{"compound": "trigonal VBr₂ (vanadium(II) bromide)", "space_group": "P3̄m1, No. 164", "method": "PBE+D3(BJ)", "remark": "not the ground state", "G_H [GPa]": 13.86, "Hill Young's modulus E_H [GPa]": 35.03, "elastic modulus C11 [GPa]": 70.80, "elastic modulus C12 [GPa]": 19.76, "elastic modulus C13 [GPa]": 11.34, "elastic modulus C33 [GPa]": 25.74}
{"compound": "orthorhombic Al₃As₂Sb", "space_group": "Imm2, No. 44", "method": "MACE-MPA-0 (machine-learned potential)", "G_H [GPa]": 30.44, "Hill Young's modulus E_H [GPa]": 79.46}
{"compound": "tetragonal Hf₂MgCaP₄", "space_group": "P4/mmm, No. 123", "method": "MACE-MPA-0 (machine-learned potential)", "G_H [GPa]": 58.65, "Hill Young's modulus E_H [GPa]": 146.0, "elastic modulus C11 [GPa]": 217.6, "elastic modulus C12 [GPa]": 26.94, "elastic modulus C13 [GPa]": 35.60, "elastic modulus C33 [GPa]": 227.0}
{"compound": "ZrNbC2", "space_group": "Pmmn", "method": "MACE-MPA-0 (machine-learned potential)", "G_H [GPa]": 178.8, "Hill Young's modulus E_H [GPa]": 446.8, "Voigt-Reuss-Hill Poisson ratio ν_VRH": 0.249, "polycrystalline longitudinal sound velocity [km/s]": 8.707, "speed of sound (shear waves, polycrystal) [km/s]": 5.033, "θ_D from elastic constants [K]": 721.8, "measured": "Zr0.5Nb0.5C (alloy, Fm-3m): Young's modulus = 451 GPa (before irradiation)"}
{"compound": "monoclinic AlSc₂YN₄", "space_group": "P2/m, No. 10", "method": "DFT (LDA)", "G_H [GPa]": 144.9, "Hill Young's modulus E_H [GPa]": 354.3, "Voigt-Reuss-Hill Poisson ratio ν_VRH": 0.223, "polycrystalline longitudinal sound velocity [km/s]": 9.131, "speed of sound (shear waves, polycrystal) [km/s]": 5.452, "θ_D from elastic constants [K]": 804.1}
{"compound": "tetragonal TiZrSr₂O₆", "space_group": "P4/mmm, No. 123", "method": "SevenNet-l3i5 (machine-learned potential)", "G_H [GPa]": 90.88, "Hill Young's modulus E_H [GPa]": 229.3, "elastic modulus C11 [GPa]": 278.3, "elastic modulus C12 [GPa]": 117.4, "elastic modulus C13 [GPa]": 85.86, "elastic modulus C33 [GPa]": 306.8}
{"compound": "hexagonal molybdenum disilicide", "method": "CHGNet 0.3.0 (machine-learned potential)", "G_H [GPa]": 29.19, "Hill Young's modulus E_H [GPa]": 83.02, "elastic modulus C11 [GPa]": 221.7, "elastic modulus C12 [GPa]": 157.5, "elastic modulus C13 [GPa]": 149.7, "elastic modulus C33 [GPa]": 239.8, "measured": "MoSi2 (I4/mmm): Young's modulus = 420 GPa; MoSi2 (tetragonal, I4/mmm): shear modulus = 164.8 GPa (about 95% dense, 5.991 g/cc)"}
{"compound": "trigonal SnTiSe₄", "space_group": "P3m1, No. 156", "method": "PBE+D3(BJ)", "G_H [GPa]": 19.02, "Hill Young's modulus E_H [GPa]": 48.31, "elastic modulus C11 [GPa]": 107.0, "elastic modulus C12 [GPa]": 28.09, "elastic modulus C13 [GPa]": 14.35, "elastic modulus C33 [GPa]": 35.61}